Computed values

| formula | symmetry | method | V/N [Å³/atom] |
|---|---|---|---|
| monoclinic Hf3SnO8 | P2 | r²SCAN | 12.2 |